Calculated properties

With DFT-r2SCAN, we obtain for orthorhombic MgFeB₄ (space group Cmmm) a modulus of rigidity (G) of 169 GPa, a Young's modulus of elasticity of 398 GPa, a negative ratio of transverse to axial strain of 0.18, a calculated density of 4.03 g cm⁻³, a bulk modulus of 204 GPa and an elastic anisotropy index Aᵁ of 0.22.
Calculations on rhombohedral Li₇AmO₆ (space group R3) with DFT-r2SCAN yield a me* in the ab plane of 3.6 m₀ and an electron effective mass along [001] of 1.5 m₀.